Calculated properties

crystal & case & functional & remark & result \\
\hline
amorphous HfO2 with 6.7 OH per nm² & inhibitor layer of (dimethylamino)dimethyl(octyl)silane (bound by SiMe2(nOct)(NMe2) + H* → SiC10H23* + C2H7N), 1.19 nm² cell, 0.8 molecules per nm² & r2SCAN+rVV10 & one patch of a glass that a learned potential made; sensitive to the site; this layer may not form & van der Waals surface coverage 0.56; diameter of the largest pinhole in the layer 4.8 Å; mean molecular height above the surface, measured to the topmost atom 4.6 Å \\
amorphous SiO2 with 4.1 OH per nm² & bis(ethylcyclopentadienyl)ruthenium adsorbed on a full inhibitor layer of phenol (bound by phenol + OH* → C6H5O* + H2O; 4.1 per nm²), 1.45 nm² cell, gas at 10 Pa & transition-state theory on HSE06-D3(BJ)//r2SCAN+rVV10 & not checked against measurements; one patch of a glass that a learned potential made; the slab has a lower form; with estimated vibrations & log₁₀ of the equilibrium fractional surface coverage of the undissociated molecule at 250 °C, reactions excluded -6.1 \\
pristine TiN(100) & reaction [C4H9S]* + Si2Cl6 → Cl* + [C4H9S]Si(SiCl3)Cl2 at a full inhibitor layer of butanethiol (bound by BuSH → C4H9S* + ½ H2; 5.6 per nm²), 1.78 nm² cell, gas at 10 Pa & transition-state theory on rev-vdW-DF2//r2SCAN+rVV10 & not checked against measurements; from a constrained structure, not a true saddle; the reference layer relaxed to a lower form; the top may be a constrained point on the way into the layer; with estimated vibrations & Arrhenius activation energy at 400 °C, relative to the adsorbed state 3.57 eV; lg(k/s⁻¹) for the reaction starting from the adsorbed state, 400 °C -14.9; log10 of the reaction probability per impingement at T = 400 °C -30.4 \\
bare Cu(111) & bis(diethylamino)silane adsorbed on a full inhibitor layer of butanethiol (bound by BuSH → C4H9S* + ½ H2; 6.1 per nm²), 1.48 nm² cell & r2SCAN+rVV10 & not checked against measurements & molecular ΔE_ads (negative for binding) -0.46 eV \\
O-MoOCl3* product of O-H* + MoOCl4 → O-MoOCl3* + HCl on hydroxylated monoclinic ZrO2(-111) with 4.5 bridging OH/nm² & reaction MoOCl3* + H2 → MoHCl3(OH)*, 1.33 nm² cell & r2SCAN+rVV10 & - & H–O separation at the saddle point for the bond that forms 1.35 Å; Mo–H separation at the saddle point for the bond that forms 1.88 Å; H-H distance at the transition state, for a bond that the reaction breaks 0.91 Å; lower bound on ν_imag of the transition state 1086 1/cm \\
bare Ru(0001) surface & reaction Ru(EtCp)2 → C14H17Ru* + H* (by C-H scission; Ru(EtCp)2 = bis(ethylcyclopentadienyl)ruthenium) at a full inhibitor layer of p-toluidine (bound by toluidine → C7H8N* + ½ H2; 1.9 per nm²), less one molecule per cell,, 1.57 nm² cell & r2SCAN+rVV10 & - & d_TS(C–H), reacting atoms 1.53 Å; d_TS(H–Ru), reacting atoms 1.73 Å; d_TS(C–Ru), reacting atoms 2.10 Å \\
bare W(110) surface & bis(ethylbenzene)molybdenum adsorbed on a full inhibitor layer of aniline (bound by aniline → C6H6N* + ½ H2; 2.7 per nm²), 1.48 nm² cell & r2SCAN+rVV10 & not checked against measurements; a structure isn't fully relaxed & molecular ΔE_ads (negative for binding) -0.99 eV \\